orthorhombic TaCrN2 (Imm2) by DFT-PBE => formation enthalpy -0.80 eV atom⁻¹
PbGa2H2 (P-3m1) by PET-OMat-S (machine-learned potential) => formation enthalpy 0.21 eV atom⁻¹
rhombohedral RuPtNi2Al4 (R-3m) by SevenNet-0 (machine-learned potential) => formation enthalpy -0.82 eV atom⁻¹
orthorhombic W2Ti2Si3Ge (Pmm2) by PET-OMat-S (machine-learned potential) => formation enthalpy -0.25 eV atom⁻¹
ZrFe6Ga6 (Immm) by DFT-PBE => formation enthalpy -0.30 eV atom⁻¹
monoclinic TiNb2N3 (C2/m), C2/m order by PET-MAD-S 1.6 (machine-learned potential) => formation enthalpy -1.44 eV atom⁻¹
tetragonal Ti2CoCu (P4/mmm) by DFT-r2SCAN (remark: doubtful: it includes the strain energy of another functional's geometry) => formation enthalpy -0.22 eV atom⁻¹
trigonal Sn3SiGe4 (P3m1) by DFT-PBEsol => formation enthalpy 0.07 eV atom⁻¹
orthorhombic Rb2PbO2 (P212121) by DFT (LDA) (remark: doubtful: it includes the strain energy of another functional's geometry) => formation enthalpy -1.46 eV atom⁻¹
orthorhombic Eu3Co7Ni2Ga6 (Amm2) by PBE+U => formation enthalpy -0.22 eV atom⁻¹
cubic TiPd2Ir (Fm-3m) by MS2 (remark: doubtful: it includes the strain energy of another functional's geometry) => formation enthalpy -0.23 eV atom⁻¹
PbSnBi2 (R3m) by MACE-MPA-0 (machine-learned potential) (remark: doubtful: it relaxed to a cell whose proportions differ from the given one's by over 8%) => formation enthalpy 0.10 eV atom⁻¹
trigonal CaTiO2Se (P3m1) by DFT-PBE => formation enthalpy -2.43 eV atom⁻¹
orthorhombic In2GaP2As (Imm2) by DFT-PBE (remark: doubtful: it includes the strain energy of another functional's geometry) => formation enthalpy -0.28 eV atom⁻¹
orthorhombic Ru2ClBr5 (Amm2) by PBE+D3(BJ) => formation enthalpy -0.53 eV atom⁻¹
SiPb (I-4m2) by DFT-PBEsol (remark: doubtful: it includes the strain energy of another functional's geometry) => formation enthalpy 0.50 eV atom⁻¹
cubic KIn2Ga (F-43m) by DFT-PBEsol => formation enthalpy 0.03 eV atom⁻¹
orthorhombic sodium lanthanum titanate (NaLaTi2O6) (Amm2) by DFT (LDA) (remark: doubtful: it includes the strain energy of another functional's geometry) => formation enthalpy -3.40 eV atom⁻¹
NiRuCl6 (C2) by PBE+D3(BJ) => formation enthalpy -0.66 eV atom⁻¹
orthorhombic Pd2GeSi (Pmma) by DFT-r2SCAN (remark: doubtful: it includes the strain energy of another functional's geometry) => formation enthalpy -0.38 eV atom⁻¹
TmCrO3 (Pnma) by PBE+U => formation enthalpy -3.25 eV atom⁻¹
trigonal Cd6S4SeTe (P3m1) by PET-OMat-S (machine-learned potential) => formation enthalpy -0.59 eV atom⁻¹
SnGe3O8 (P3m1) by MACE-MPA-0 (machine-learned potential) => formation enthalpy -1.58 eV atom⁻¹
Ho2TbCr2Ge2 (Pbcm) by DFT-PBE => formation enthalpy -0.31 eV atom⁻¹